{"formula": "Fe2Pt", "sg": "P-3m1, No. 164", "xc": "PBEsol", "ΔHf [eV per atom]": 0.01}
{"formula": "Zr4GeAlC2", "sg": "P-6m2, No. 187", "xc": "PBE", "ΔHf [eV per atom]": -0.79}
{"formula": "gamma-gallium(II) selenide", "sg": "R3m, No. 160", "xc": "PBE+D3(BJ)", "ΔHf [eV per atom]": -0.56, "lab value": "GaSe (phase not stated): formation enthalpy = -35 kcal/mol, or -0.759 eV/atom (298 K, combustion calorimetry)"}
{"formula": "Ti3ZrSi4", "sg": "Pmm2, No. 25", "xc": "PW91", "remark": "doubtful: it includes the strain energy of another functional's geometry", "ΔHf [eV per atom]": -0.50}